crystal, system, functional, remark, result
W(110) (clean surface), "reaction Hf(MeCp)2Me2 → C14H19Hf* + H* (by C-H scission; Hf(MeCp)2Me2 = dimethylbis(methylcyclopentadienyl)hafnium) at a full inhibitor layer of bis(dimethylamino)dimethylsilane (bound by SiMe2(NMe2)2 → SiC4H12N* + C2H6N*; 1.3 per nm²), lateral cell area 1.48 nm², under 10 Pa of gas", transition-state theory on rev-vdW-DF2//r²SCAN+rVV10, "not checked against measurements; the inhibitors move aside, over an unknown barrier; with estimated vibrations", Arrhenius activation energy of the reaction from the adsorbed state (250 °C) 1.24 eV; log10 of the rate constant of the reaction from the adsorbed state in s⁻¹ (250 °C) -0.7; log10 of the reverse rate constant in s⁻¹ (250 °C) 6.2; log10 of the reaction probability per collision (250 °C) -14.5
"Si(110), with one H on each top Si atom", "reaction Si-H* + MoOCl4 → Si-MoOCl3* + HCl, 1.25 nm² cell", optB88-vdW//r²SCAN+rVV10, r2SCAN+rVV10 missed its lab check on barriers; a lower path may exist; a spin crossing wasn't calculated; its electronic state is in doubt, transition-state energy (relative to the separated reactants) 0.72 eV
clean TiN(100) surface, "RuO4 adsorbed on a full inhibitor layer of hexanethiol (bound by HexSH → C6H13S* + ½ H2; 5.6 per nm²), lateral cell area 1.78 nm², under 10 Pa of gas", transition-state theory on r²SCAN+rVV10, not checked against measurements; with estimated vibrations, "log10 of the equilibrium fractional coverage by the intact molecule, ignoring reactions (250 °C) -6.8"
amorphous HfO2 with 6.7 OH per nm², "reaction C8H18O3P* + H2O → OctPO3H2 + OH* at a full inhibitor layer of octylphosphonic acid (bound by OctPO3H2 + OH* → PC8H17O3* + H* + H2O; 5.0 per nm²), 1.19 nm² cell", ωB97M-V//r²SCAN+rVV10, r2SCAN+rVV10 missed its lab check on layers' densities and losses; a higher saddle may lie on the way; an unconfirmed saddle; one patch of a glass that a learned potential made; other bonds change too; the top comes before the co-reactant splits, activation barrier (from the adsorbed state) 1.06 eV; transition-state energy (relative to the separated reactants) 0.79 eV
"Si0.5Ge0.5(100)-(2×1), with one H on each dimer atom", "reaction Si-H* + RuO4 → Si-(RuO4·H)*, 1.22 nm² cell", r²SCAN+rVV10, not checked against measurements; one random arrangement of the alloy, reaction energy (from the separated reactants to the adsorbed products) -2.94 eV
"amorphous SiO2 with 4.1 OH per nm², carrying the product of O-H* + CoCp(CO)2 → O-Co(CO)2* + CpH", "reaction Co(CO)2* + H2 → CoH(CO)2* + H* (with that H on an atom that held the fragment), 1.45 nm² cell, gas at 10 Pa", transition-state theory on HSE06-D3(BJ)//r²SCAN+rVV10, "not checked against measurements; a higher saddle may lie on the way; a lower path may exist; one patch of a glass that a learned potential made; other bonds change too; the precursor's own reaction is doubtful; the product can fall back, so it assumes a further step that takes 1 s; the slab has a lower form; with estimated vibrations", "log10 of the net rate per site in s⁻¹, ignoring competing reactions (150 °C) -13.4; log10 of the net rate per site in s⁻¹, ignoring competing reactions (250 °C) -12.8; log10 of the net rate per site in s⁻¹, ignoring competing reactions (350 °C) -12.4; log10 of the net rate per site in s⁻¹, ignoring competing reactions (450 °C) -12.1"
Cu(111) (clean surface), "reaction [C4H9S]* + SiH2(NEt2)2 → NEt2* + [C4H9S]SiH2(NEt2) (SiH2(NEt2)2 = bis(diethylamino)silane) at a full inhibitor layer of butanethiol (bound by BuSH → C4H9S* + ½ H2; 6.1 per nm²), lateral cell area 1.48 nm², under 10 Pa of gas", transition-state theory on r²SCAN+rVV10, "not checked against measurements; a surface atom is drawn up, over an unknown barrier; from a constrained structure, not a true saddle; with estimated vibrations", log10 of the prefactor of the reaction from the adsorbed state in s⁻¹ (250 °C) 12.2; log10 of the rate constant of the reaction from the adsorbed state in s⁻¹ (250 °C) -24.1
"native oxide of molybdenum, modeled as amorphous MoO3 with 4.1 OH per nm²", "bis(ethylcyclopentadienyl)ruthenium adsorbed on a full inhibitor layer of bis(dimethylamino)dimethylsilane (bound by SiMe2(NMe2)2 + H* → SiC4H12N* + C2H7N; 2.0 per nm²), less one molecule per cell,, supercell area of 1.46 nm²", rev-vdW-DF2//r²SCAN+rVV10, "not checked against measurements; one patch of a glass that a learned potential made; the adsorbed precursor is ionized, so this holds only at about one per cell", molecular adsorption energy (negative if bound) -0.87 eV